First-principles data

PET-MAD-S 1.6 (machine-learned potential) gives the (001) surface of alpha-ZnP2 [P43212] (9.2 Å film) a surface energy of 0.64 J/m².
DFT (PBEsol) predicts that Ga2Al2AsSb3 [Cm] has a transverse speed of sound in a polycrystal of 2.585 km/s and an elastic Debye temperature of 284.5 K.